Computed values

hydroxylated Al₂O₃(0001) of the α phase, with 15.3 bridging OH groups per nm², reaction O-H* + Ta(OEt)5 → O-Ta(OEt)4* + EtOH (first ligand exchange), 1.37 nm² cell by HSE06-D3(BJ)//r2SCAN+rVV10 (remark: r2SCAN+rVV10 missed its lab check on barriers; crowded by its periodic images) => barrier height ΔE‡ referenced to the adsorbed reactant state 0.60 eV, ETS relative to the separated reactants -1.60 eV, back-reaction barrier from the surface-bound products 0.62 eV
otherwise clean A-face GaAs(111) in the 2×2 reconstruction, reaction H2(g) + CH3* → H* + CH4(g) (exchange with a surface group; the molecule's H atom bonds to the surface group's C atom, and the rest of the molecule stays on the surface) at a surface Ga atom, a neighbouring As bears H, 1.66 nm² cell by r2SCAN+rVV10 (remark: not checked against measurements) => forward reaction barrier from the adsorbed state 1.44 eV, transition state energy with respect to the isolated reactants 1.38 eV, reverse barrier height with respect to the products in their adsorbed state 1.86 eV, overall energy barrier including desorption (largest rise from any state to a later one) 1.44 eV
hydrogen-terminated germanium (111) with one Ge-H bond per top-layer atom, etch step (*Ge)GeBr3 + H2O(g) → *GeH + GeBr3(OH)(g) (H2O breaking the last Ge-Ge back bond), 1.25 nm² cell by r2SCAN+rVV10 (remark: this method missed its lab check on barriers; a barrierless path may exist; a lower path may exist) => ΔE‡ relative to the adsorbed reactants 2.26 eV, barrier height relative to the separated reactants 1.98 eV, energy barrier for the back reaction from the adsorbed product complex 1.57 eV, overall energy barrier (largest increase from any state to a subsequent one, including desorption) 2.26 eV
amorphous SiO₂ surface with 4.1 OH groups per square nanometer, reaction O-H* + SiH3Cl → O-SiH3* + HCl (first ligand exchange), 1.45 nm² cell by RPBE//r2SCAN+rVV10 (remark: r2SCAN+rVV10 missed its lab check on barriers; one patch of a glass that a learned potential made) => barrier height ΔE‡ referenced to the adsorbed reactant state 1.12 eV, ETS relative to the separated reactants 1.20 eV, back-reaction barrier from the surface-bound products 1.04 eV, overall energy barrier including desorption (largest rise from any state to a subsequent one) 1.20 eV
Si(100)-(2×1), with one Cl on each dimer atom, etch step (*Si)2(*SiCl)SiCl + H(g) → (*Si)(*SiCl)SiHCl + *Si• (H• breaking the Si-Si back bond), 1.18 nm² cell by HSE06-D3(BJ)//r2SCAN+rVV10 (remark: this method missed its lab check on barriers; semilocal DFT tends to lower or remove radicals' barriers; the saddle may be that of another motion) => intrinsic barrier from the adsorbed state 0.03 eV, TS energy relative to separated reactants 0.00 eV, energy barrier for the back reaction 0.82 eV, overall activation barrier (maximum energy increase from any state to a subsequent one) 0.03 eV
β-Si₃N₄(0001) with OH at 6.0 × 10¹⁴ cm⁻² and NH at 6.0 × 10¹⁴ cm⁻², reaction O-H* + AlMe3 → O-AlMe2* + CH4 (first ligand exchange), 1.50 nm² cell by HSE06-D3(BJ)//r2SCAN+rVV10 with a CCSD(T) cluster correction (remark: r2SCAN+rVV10 missed its lab check on barriers) => barrier height ΔE‡ referenced to the adsorbed reactant state 0.79 eV, ETS relative to the separated reactants -0.42 eV, back-reaction barrier from the surface-bound products 1.92 eV
hydroxylated anatase TiO₂(001) surface with a terminal OH density of 4.7 nm⁻², reaction O-H* + SiH(NMe2)3 → O-SiH(NMe2)2* + HNMe2 (first ligand exchange), 1.28 nm² cell by RPBE//r2SCAN+rVV10 (remark: r2SCAN+rVV10 missed its lab check on barriers; a barrierless path may exist; a higher saddle may lie on the way; a lower path may exist; the saddle covers only a later part of the step) => E_act, measured from the start of the reaction coordinate 0.86 eV, transition state energy with respect to the isolated reactants 0.72 eV
(100)-oriented Si₀.₅Ge₀.₅ with a 2×1 surface whose dimer atoms each carry one H, etch step Cl2(g) → Cl (on a further Ge) + Cl (on a further Si), with the surface's Ge-Si parted (the first reaction of Cl2 near the Si-Ge dimer bond of (*GeH)(*Si)2SiH), at a site with one Si that starts bonded to H at 1.49, Si at 2.35, Si at 2.36 and Ge at 2.46 Å, 1.22 nm² cell by HSE06-D3(BJ)//r2SCAN+rVV10 (remark: r2SCAN+rVV10 missed its lab check on barriers; a lower path may exist; another bond may react more easily; one random arrangement of the alloy) => ΔE‡ relative to the adsorbed reactants 0.52 eV, barrier height relative to the separated reactants 0.27 eV, energy barrier for the reverse reaction 3.44 eV, overall reaction barrier, taken as the greatest climb from any state to one after it 0.52 eV